When Zn5Cd3S8 in No. 156 is calculated with PBEsol, the heat of formation is -0.7 eV per atom. When CsBaGaCl6 in P312 is calculated with PBEsol+D3(BJ), the heat of formation is -1.9 eV per atom. When TeO2 in No. 5 is calculated with r²SCAN (remark: doubtful: it relaxed to a cell whose proportions differ from the given one's by over 8%), the heat of formation is -1.0 eV per atom. In experiments on TeO2 (P41212), the formation enthalpy is -322.6 kJ/mol (298 K). When Ba3Sr3SSe3Te2 in Cm is calculated with AM05 (remark: doubtful: it includes the strain energy of another functional's geometry), the heat of formation is -1.9 eV per atom. When AlVGe in P4/nmm is calculated with SevenNet-l3i5 (machine-learned potential), the heat of formation is -0.4 eV per atom. When Rh3AgGa2 in P2/m is calculated with LDA (remark: doubtful: it includes the strain energy of another functional's geometry), the heat of formation is -0.4 eV per atom. When CeNI in No. 129 is calculated with SevenNet-0 (machine-learned potential) (remark: doubtful: it includes the strain energy of another functional's geometry), the heat of formation is -1.7 eV per atom. We ran r²SCAN on LaAu4In in F-43m and found that its heat of formation is -0.5 eV per atom. We ran rVV10 on CuCN2 in No. 14 and found that its heat of formation is 0.3 eV per atom. When TaNbInC in P-6m2 is calculated with AM05, the heat of formation is -0.5 eV per atom. We ran BEEF-vdW on Sc2ZnAl3 in R-3m and found that its heat of formation is -0.5 eV per atom. When CuIrTi in No. 63 is calculated with PET-OMAD-S (machine-learned potential), the heat of formation is -0.5 eV per atom.